DFT results

GGA-PBE gives B2 FeCo (Pm-3m) a formation energy from the elements of -0.08 eV/atom.
GGA-PBEsol gives Ti₂InN₃ (P-3m1) a formation energy from the elements of -1.13 eV/atom.
GGA-PBEsol predicts that ordered Cd₀.₅Zn₀.₅Se₀.₅Te₀.₅ (P3m1) has a formation energy from the elements of -0.49 eV/atom.
rev-vdW-DF2 predicts that a sheet of rhombohedral GeSe (R3m) (1 layer) has a formation energy from the elements of -0.10 eV/atom.